BiSbS3, sheet, on the lattice of BiSbSe3 by PBEsol -> ionization potential 6.31 eV
As4P3I3, 2D sheet by PBEsol+D3 (remark: doubtful) -> ionization potential 5.37 eV
WMoS4, 2D sheet, εyy = +1.5%, other strain components zero, y in-plane and ⊥ shortest lattice vector by revPBE+SOC -> ionization potential 5.65 eV
InGaS2, 2D sheet, ε_biax = +1% in plane by PBEsol (remark: doubtful) -> ionization potential 6.15 eV
GeSb2Te4, 2D sheet, uniaxial ε = -1% along the shortest lattice translation by HSE06@PBE (remark: doubtful: the step to a band edge, which was taken from another method's bands, may not hold here) -> ionization potential 5.07 eV
WMoTe4, 2D sheet, ε_biax = -0.8% in plane by PW91 -> ionization potential 4.82 eV
ZrSe2, 2D sheet, uniaxially strained in-plane by +1.5%, normal to a shortest lattice vector by PBEsol -> ionization potential 5.54 eV
MoS2, 2D sheet, lattice fixed to that of MoSe2 by PBE -> ionization potential 5.70 eV
WTe2, 2D sheet, ε_biax = -0.5% in plane by PBE -> ionization potential 4.63 eV
GaS, sheet by PBEsol -> ionization potential 6.31 eV
CdZnI4, 2D sheet by PBEsol+D3(BJ) -> ionization potential 5.92 eV
BiSb3S6, 2D sheet, ε_biax = +0.8% in plane by LDA -> ionization potential 6.00 eV
GeSe, sheet, +4.8% uniaxial strain along a shortest lattice vector by LDA (remark: doubtful: the k-points may have missed a band edge, or a crossing of bands) -> ionization potential 4.74 eV
MgZnCl4, sheet by PBEsol -> ionization potential 7.81 eV
SbVC2, 2D sheet by rev-vdW-DF2 (remark: doubtful) -> ionization potential 6.10 eV
GeSb2Se2Te2, sheet by r²SCAN+SOC (remark: doubtful) -> ionization potential 5.99 eV
GeSb2SeTe3, sheet by PBEsol (remark: doubtful) -> ionization potential 5.82 eV
NaSbSeTe, sheet, -2.4% uniaxial strain along a shortest lattice vector by RPBE -> ionization potential 4.72 eV
Bi2SeTe2, sheet, +2% uniaxial strain in its plane, at right angles to a shortest lattice vector, other dimensions held by PBEsol (remark: doubtful) -> ionization potential 5.98 eV
ZrSSe, 2D sheet by HSE06 (remark: doubtful) -> ionization potential 6.21 eV
Mo2SSe3, 2D sheet by HSE06 (remark: doubtful) -> ionization potential 5.72 eV
CuTe2Cl, sheet, +2.4% biaxial strain in its plane by PBEsol -> ionization potential 5.21 eV
Sn6MgZnO8, 2D sheet by r2SCAN (remark: doubtful) -> ionization potential 5.01 eV
TiS2, 2D sheet by HSE06 -> ionization potential 6.00 eV